With r²SCAN, we obtain for S on As's site at the antiphase boundary on (110) in AlAs (F-43m) (after sliding sideways from the ideal structure, charge +1) a shortest interatomic distance from S at the site adjacent to the fault plane (closest site) of 2.425 Å and a nearest-neighbor distance of S far from the fault of 2.475 Å.